## TaVC in P3m1, interstitial He
r²SCAN results
binding energy E_b of one inserted He atom: -3.46 eV
volume change on inserting one He atom: 4.8 Å³
net cell magnetic moment change ΔM for one added He atom: 0.00 Bohr magnetons

## Si3N4 in R3
r²SCAN results
mass per unit volume: 3.03 g/cm³
energy relative to the most stable decomposition products: 164 meV atom⁻¹
cohesive energy E_c: 5.86 eV atom⁻¹
experiment: Si3N4 (hexagonal): cohesive energy = 5.93 eV per atom (atomization energy from thermochemical data at 298 K); Si3N4 (β, P63/m): density = 3200 kg/m³, or 3.2 g/cm³

## Sr2NiSi2 in C2/m, (101) surface, no spin
r²SCAN results
E_surf: 0.76 J m⁻²

## CuLuSe2 in P3m1, (01-12) surface
r²SCAN results
E_surf: 0.46 J m⁻²